Computed values

Cd2Mg2Cs4AsP3 (Fmm2) / HSE / E_mix (ref. Cs2MgCdP2 and Cs2MgCdAs2, both P-4m2): 1.737 meV per atom